Calculations on anatase TiO2 with 3 Te for Ti in 8 formula units (one quasi-random cell, stress-free, space group P1) with r²SCAN+rVV10 (remark: not checked against measurements; the anatase cell is partly reconstructed) yield an average distance from Te to its bonded neighbors of 1.965 Å, a smallest nearest-neighbor distance around Te of 1.899 Å, a Te-site ECoN of 3.5, a max. Te displacement from ideal site of 0.56 Å, an average distance from Ti to its bonded neighbors of 1.900 Å and a smallest nearest-neighbor distance around Ti of 1.784 Å.